Computed values

With Meep, on r²SCAN+D4 with the gap of HSE06, we obtain for Li4Cu2Te3 (P-3m1) a wire-grid extinction ratio at 248 nm of 41.6 dB and a wire-grid transmittance at 248 nm of 40 %.
Calculations on Li14Mg4Cd2ZnSi7Te28 (I-4) with Meep, on r²SCAN with the gap of HSE06 yield a wire-grid extinction ratio at 248 nm of 62.0 dB and a wire-grid transmittance at 248 nm of 41 %.